Sr7Mn4O13 (#14)
functional: r²SCAN+U shifted to the HSE06 gap
RI at 589 nm (36° from the c axis): 2.01
real part of the refractive index for E ∥ b at 589 nm: 2.03
n(589 nm) at 31° from the a axis: 2.12

ZnTiSn(PO4)3 (#161)
functional: r²SCAN+U shifted to the HSE06 gap
ordinary refractive index at 589 nm: 1.71
nc(589 nm): 1.74